| compound | space group | method | mean atomic volume [Å^3/atom] |
|---|---|---|---|
| Nb3MoRu2 | P4/mmm | BEEF-vdW | 16 |